First-principles data

According to PBE+U, Ca4AuMnO6 (space group No. 63) has a largest on-site spin moment of 4.200 μB.
At the PBE+U level, FeCoC2O6 (space group No. 2) shows a largest on-site spin moment of 3.770 μB.
According to DFT (PBE), Na5MnO5 (space group No. 15) (spins ferromagnetic) has a largest on-site spin moment of 1.569 μB.
At the r2SCAN meta-GGA level, RbMn7O12 (space group No. 204) shows a largest on-site spin moment of 3.850 μB.
At the r2SCAN meta-GGA level, BeCo2O4 (space group No. 227) shows a largest on-site spin moment of 0.000 μB.
According to revTPSS, CdMnTe2 (space group No. 47) (+2.4% shear strain between [010] and [100]) has a largest on-site spin moment of 4.151 μB.
At the DFT (PBE) level, EuCd2As2 (space group No. 164) shows a largest on-site spin moment of 6.599 μB.
At the PBE+U level, Rb2Mn2O3F2 (space group No. 12) shows a largest on-site spin moment of 3.980 μB.
At the PBE+U level, NaFe2F6 (space group No. 136) shows a largest on-site spin moment of 4.140 μB.
Measurements on FeAs (Pnma) find an ordered moment of 0.5 μB (MnP type, for Fe, double helix magnetic order). At the DFT (PBE) level, westerveldite (FeAs) shows a largest on-site spin moment of 1.149 μB.
According to PBE+U, CoCO3 (space group R-3c) (+3% uniaxial strain along [0001]) has a largest on-site spin moment of 2.769 μB.
At the HSE06 hybrid DFT level, a nanosheet of CdNi2Cl6 shows a largest on-site spin moment of 1.630 μB.
At the DFT (PBE) level, BaCo4P12 (space group No. 204) shows a largest on-site spin moment of 0.000 μB.
At the r2SCAN meta-GGA level, MnSe2O5 (space group No. 15) shows a largest on-site spin moment of 4.560 μB.
At the PBE+U level, La2CoVO6 (space group No. 14) shows a largest on-site spin moment of 2.690 μB.
According to revTPSS, CaFeOS (space group No. 36) (at 8 GPa) has a largest on-site spin moment of 2.956 μB.